DFT results

Q³ α-cristobalite SiO2(101) surface (4.9 SiOH nm⁻²), band of the Si-O stretch of OH bonded to Si (mixed with the bend of OH bonded to Si; motion of the slab's own bonds; the higher in wavenumber of 2 such; one mode per cell) at the reacting site before the step O-SiMe3* + SiH(NMe2)3 → O-SiH(NMe2)2* + SiMe3(NMe2) (earlier: SiMe3(NMe2) binds at O-H and loses NMe2 as HNMe2), cell area 1.6 nm²
functional: PBEsol
remark: not checked against measurements; rough, from few k-points
infrared intensity (per cell, summed over both in-plane directions): 39 km/mol